Calculated properties

LaAgSb2O5 [P21] was studied in r2SCAN+rVV10, where its volume per atom equals 16 Å³ per atom.